## CeNi5 (space group No. 191)
r²SCAN results
bulk modulus B: 162 GPa

## Fe2Co (space group Cmmm)
r²SCAN results
mean atomic volume: 11 Å³/atom

## Pt3ScSi4Y2 (space group No. 115)
r²SCAN results
yttrium electric field gradient (V_zz): 3.68 ×10²¹ V/m²
yttrium electric field gradient (EFG) asymmetry parameter: 0.61
scandium electric field gradient (V_zz): 0.18 ×10²¹ V/m²
scandium electric field gradient (EFG) asymmetry parameter: 0.00
magnitude of C_Q(Sc): 0.974 MHz
highest nuclear quadrupole resonance frequency of scandium: 0.209 MHz

## ordered Hf0.25Ti0.75Si (space group No. 6)
r²SCAN results
N(E_F) including spin-orbit coupling: 0.23 per eV per atom
atomisation energy per atom including spin-orbit effects: 5.62 eV atom⁻¹

## Ti2PdCu2Zn2 (space group R-3m)
r²SCAN results
zinc electric field gradient (V_zz): 2.21 ×10²¹ V/m²
zinc electric field gradient (EFG) asymmetry parameter: 0.06
magnitude of C_Q(Zn): 6.51 MHz
highest nuclear quadrupole resonance frequency of zinc: 1.95 MHz

## F6KNiRh (space group No. 74)
r2SCAN+U shifted to the HSE06 gap results
direct absorption edge (α = 1 μm⁻¹): 3.90 eV
calculated onset energy in excess of the band gap E_g: 0.23 eV
direct absorption edge (α = 10 μm⁻¹): 4.29 eV
direct-transition absorption coefficient α(589 nm): 0.00 per μm
theoretical maximum power conversion efficiency of a 0.5 μm thick solar cell from direct absorption: 0.1 %

## Ba2Bi3Zn (space group No. 25)
r2SCAN+rVV10 results
Ba-5d N(E_F) per eV per Ba atom: 0.47
Zn-3d N(E_F) per eV per Zn atom: 0.007
Bi-6s N(E_F) per eV per Bi atom: 0.051
Bi-6p N(E_F) per eV per Bi atom: 0.56

## CeNa2S4Y (space group No. 10)
HSE06 results
calculated lowest direct bandgap: 2.79 eV

## CoH5Yb2 (space group No. 107)
r²SCAN results
spin polarisation at the Fermi level: 98 %

## Ag7Ca3Ge4 (space group No. 12)
r²SCAN results
maximum ρλ over the transport axes: 36.9 ×10⁻¹⁶ Ω m²

## CaNi2Ti (space group No. 123)
r²SCAN results
wavelength of the dip in R(λ): 430 nm
reflectivity at the dip: 37 %

## CaO6TeTi (space group No. 163)
r²SCAN results
ab-plane effective electron mass: 0.91 m_e
electron effective mass along c: 8.8 m_e